Simulation summary

Calculations on the (121) Pt5Si3 surface (Pbam, no. 55) with r²SCAN yield a surface energy of 1.14 J/m².
Calculations on Co10Sb3 (P63/mmc, no. 194) with r²SCAN yield an average volume per atom of 14.7 Å^3/atom.